DFT results

We ran PET-MAD on the (100) face of TiWO4 [I4_1md] and found that its ΔE_ads of undissociated NH3 (relaxed and computed with an ML potential) is -2.03 eV.